Compound, System, Method, Volume that one added Mn atom takes up [Å³], Change of the cell's net moment with one Mn atom added [μB]
Gd3Ga5O12 garnet, Mn interstitial, r2SCAN meta-GGA, 22.0, 3